First-principles data

Q: What does PBEsol+DMFT at 600 K with no U on the anions and a fixed double counting give for FeCoP₂ (space group Pmn2₁) (double counting: fixed, bands: pbesol, kelvin: 600, wavelength: 5000)?
A: The calculated paramagnetic-state gap in the dynamical mean-field theory calculation of optical properties is 0.0 eV, the DMFT-calculated reflectivity R at λ = 5000 nm is 84 %, the α_DMFT(λ = 5000 nm) is 20.1 per μm, the ratio of DMFT to DFT optical spectral weight up to 0.5 eV is 88 %, the solar absorptivity of the planar metal surface from dynamical mean-field theory is 50 % and the DMFT-calculated visible light transmission (VLT) through a 10 nm metal layer is 27 %.

Q: What does r2SCAN+DMFT at 600 K with a fixed double counting give for DyFeSi₃ (space group I4mm) (double counting: fixed, bands: r2scan, kelvin: 600, wavelength: 5000) (remark: 4f levels left out)?
A: The calculated paramagnetic-state gap in the dynamical mean-field theory calculation of optical properties is 0.0 eV, the DMFT-calculated reflectivity R at λ = 5000 nm is 90 %, the α_DMFT(λ = 5000 nm) is 30.3 per μm, the ratio of DMFT to DFT optical spectral weight up to 0.5 eV is 91 %, the share of incident solar energy absorbed by a flat surface in DMFT is 44 % and the DMFT-calculated visible light transmission (VLT) through a 10 nm metal layer is 19 %.

Task: estimate the r2SCAN+DMFT at 600 K with J = 1.5 eV, no U on the anions and a fixed double counting result for CoFeN2 (space group P-4m2) (j: 1.5, double counting: fixed, bands: r2scan, kelvin: 600, wavelength: 5000).
Answer: calculated paramagnetic-state gap in the dynamical mean-field theory calculation of optical properties 0.0 eV, DMFT-calculated reflectivity R at λ = 5000 nm 89 %, α_DMFT(λ = 5000 nm) 39.6 per μm, ratio of DMFT to DFT optical spectral weight up to 0.5 eV 79 %, solar absorptivity of the planar metal surface from dynamical mean-field theory 32 % and DMFT-calculated visible light transmission (VLT) through a 10 nm metal layer 25 %

Task: estimate the r2SCAN+DMFT at 600 K with no U on the anions result for Sc2TiN3 (space group P-3m1) (double counting: following, bands: r2scan, kelvin: 600, wavelength: 633).
Answer: calculated paramagnetic-state gap in the dynamical mean-field theory calculation of optical properties 0.0 eV, DMFT-calculated reflectivity R at λ = 633 nm 16 %, α_DMFT(λ = 633 nm) 17.1 per μm, ratio of DMFT to DFT optical spectral weight up to 0.5 eV 102 %, solar absorptivity of the planar metal surface from dynamical mean-field theory 55 % and light transmittance τv (10 nm film, DMFT) 73 %

Q: What does r2SCAN+DMFT at 600 K with a fixed double counting give for TaMn (space group Pm3̄m) (double counting: fixed, bands: r2scan, kelvin: 600, wavelength: 5000)?
A: The calculated paramagnetic-state gap in the dynamical mean-field theory calculation of optical properties is 0.0 eV, the DMFT-calculated reflectivity R at λ = 5000 nm is 95 %, the α_DMFT(λ = 5000 nm) is 42.9 per μm, the ratio of DMFT to DFT optical spectral weight up to 0.5 eV is 95 %, the share of incident solar energy absorbed by a flat surface in DMFT is 42 % and the DMFT-calculated visible light transmission (VLT) through a 10 nm metal layer is 10 %.